Calculations on the Hf3N4(001) surface (space group C2/m, monoclinic) (10.8 Å thick film) with r²SCAN yield a surface energy σ of 1.47 J/m².

With HSE, we obtain for the RbTlI2(11-20) surface (space group R3m, rhombohedral) (7.4 Å thick film) a surface energy σ of 0.14 J/m².